DFT results

crystal; symmetry; system; expt.; method; remark; result
Ca2MnO4; -; (010) film, with a thickness of about 14 Å, orientation given in the ordered crystal's own axes; -; HSEsol; -; CBM depth below vacuum 2.82 eV
Ba2Ru2AsPF2; Imma; -; -; r²SCAN; -; "ρ_calc 6.426 g/cm3; ⟨dNN⟩ 2.484 Å; a-axis lattice constant 5.861 Å; cell parameter along the b axis 5.876 Å; c-axis length 18.63 Å; mean separation ⟨d⟩ between phosphorus and its 4 closest neighbors 2.322 Å"
Zn2CdHg2Se2Te3; P1; -; -; PET-MAD-S 1.6+D3(BJ) (machine-learned potential); -; mean atomic volume 29.5 Å³ per atom
Mo4Ta4W3; No. 12; neutral W vacancy defect (next to 3 Mo, 3 Ta and 2 W), simulation box of 44 atoms; -; r²SCAN; -; "mean radial shift ⟨Δr⟩ of the defect's first neighbours (negative if inward) -0.042 Å; max. displacement of host atoms 0.139 Å"
As5Ca8P; No. 82; neutral Ca vacancy defect (site 1 of 2), 28-atom supercell, elemental reference states; -; WC; doubtful: it includes the strain energy of another functional's geometry; E_form 3.12 eV
Tl3Sb2AsTe6; C2/m; -; -; HSE; -; "harmonic average of the effective mass of holes over crystal directions 0.224 m_0; ΔH_mix relative to TlAsTe2 (R-3m) and TlSbTe2 (R-3m) 4.395 meV per atom"
Cr2Rh2Ta7V; No. 8; -; -; HSE; -; computed band gap Eg 0.00 eV
Cu5NiPt4; -; (100) film, with a thickness of about 13 Å, orientation given in the ordered crystal's own axes; -; GGA-PBEsol; -; "a-axis lattice constant 3.767 Å; cell parameter along the b axis 5.229 Å; ⟨dNN⟩ 2.533 Å; z_max − z_min of the atomic positions 11.47 Å"
anorpiment (As2S3); No. 2; -; As2S3 (amorphous): optical gap 2.3 eV (approximate one-photon absorption edge); rVV10; -; "computed maximum gap around the Fermi energy 1.574 eV; computed HOMO-LUMO gap 1.574 eV"
SnSi5C6; C222; N substituting for C (next to 4 Si), 1 in 12; -; HSE; -; "computed maximum gap around the Fermi energy 2.080 eV; computed HOMO-LUMO gap 0.000 eV"
InMg3Zn2; -; (110) film, with a thickness of about 9 Å, orientation given in the ordered crystal's own axes; -; WC; doubtful; near-Fermi-level density of states (DOS, window half-width ≈ 0.2 eV) 0.473 states/eV per atom
NbO5V; No. 31; -; -; r2SCAN+rVV10; doubtful: the cell and its end members may not have kept one structure; ΔH_mix relative to V2O5 (Pmmn) and Nb2O5 (Pmmn) 21.05 meV per atom
NbS6Se2W3; No. 156; Cl at the Se position (site 2 of 2), site fraction 1/8; -; HSE06+D3(BJ); -; near-Fermi-level density of states (DOS, window half-width ≈ 0.4 eV) 0.223 states/eV per atom
Fe2LaSi; No. 160; (11-20) facet, slab thickness = 7.8 Å; -; r²SCAN; -; "near-Fermi-level density of states (DOS, window half-width ≈ 0.2 eV) 0.746 states/eV per atom; spin polarization ratio near the Fermi energy -29.67 %; largest on-site spin moment 2.549 μB"
AsB5P2Sb2; No. 160; -; -; r²SCAN; -; computed minimum direct energy gap 1.497 eV
galena (PbS); Fm-3m; Se substituting for Pb, 1 in 16; -; r2SCAN0; -; "total spin moment ms of the cell 2 μB; largest on-site spin moment 0.722 μB"
Pt12TaY3; No. 123; neutral Ta antisite on the Y site (site 2 of 2), simulation box of 32 atoms; -; vdW-DF3-opt2; -; near-Fermi-level density of states (DOS, window half-width ≈ 0.4 eV) 0.342 states/eV per atom
BiGaO3; No. 62; neutral Ga vacancy defect, simulation box of 40 atoms; -; r²SCAN; -; "mean radial shift ⟨Δr⟩ of the defect's first neighbours (negative if inward) 0.189 Å; max. displacement of host atoms 0.532 Å"
Ge2NiSr; No. 65; (100) facet, slab thickness = 4.1 Å; -; GGA-PBEsol; doubtful: the cells may differ in a second way, such as a distortion that only some of them made, so their differences needn't come from the stated change; surface formation energy 0.99 J m⁻²
Cd6SSe5; No. 65; -; -; GGA-PBEsol; -; mean atomic volume 21.9 Å³ per atom
Sc2Cu5NiGe; Cm; -; -; SevenNet-0 (machine-learned potential); -; enthalpy of formation -0.31 eV per atom
Ga2SnTi5; No. 69; neutral Sn vacancy defect, simulation box of 32 atoms; -; LDA; -; near-Fermi-level density of states (DOS, window half-width ≈ 0.4 eV) 1.124 states/eV per atom
1T-PtSe2; No. 164; Bi at the Pt position, site fraction 1/9; -; GFN1-xTB (tight binding); doubtful: it relaxed to a cell whose proportions differ from the given one's by over 8%; near-Fermi-level density of states (DOS, window half-width ≈ 0.4 eV) 0.347 states/eV per atom
MoNi2; No. 63; -; -; r²SCAN; -; mean atomic volume 12.0 Å³ per atom